First-principles data

1. Ge11Si in Cm, #8, +0.5% (010) biaxial strain: Tersoff (force field) energy relative to the unstrained structure 0.648 meV per atom, average in-plane normal stress (+ tensile, − compressive) 0.900 GPa
2. ZrGe in Pnma: revTPSS (remark: doubtful: it includes the strain energy of another functional's geometry) formation enthalpy -1.0 eV atom⁻¹
3. As5NiOs3Sb3 in Pm, #6, -1% (001) biaxial strain: optB88-vdW (remark: doubtful) density of states N(E) averaged over approximately E_F ± 0.4 eV 0.272 states/eV per atom
4. IrNi2PtSi4 in Pm, #6: GGA-PBE D_calc 9.360 g cm⁻³, average nearest-neighbor distance 2.357 angstrom, a-axis lattice constant 5.307 angstrom, unit-cell parameter b 3.462 angstrom, cell parameter along the c axis 5.958 angstrom, β (conventional cell) 90.11 °
5. HfO6Pb2Ti in P4/mmm, #123, same cell size and shape as Pb2HfZrO6: GGA-PBEsol (remark: doubtful) electron effective mass 0.77 mₑ
6. F6InMnNa in P321, #150: PBE+U a-axis lattice constant 9.492 angstrom, cell parameter along the c axis 4.984 angstrom
7. PtGe2 in P6/mmm: GGA-PBEsol density of states N(E) averaged over approximately E_F ± 0.2 eV 0.675 states/eV per atom, average electron speed at the Fermi level 6.149 10⁵ m/s, energy difference ΔE with respect to the Pnnm phase 592.4 meV per atom
8. O4SiSn in P2, #3, uniaxial [100] strain of -1.5%: rigid-ion Morse (force field) energy relative to the unstrained structure 0.611 meV per atom, uniaxial stress (+ tensile, − compressive) -0.873 GPa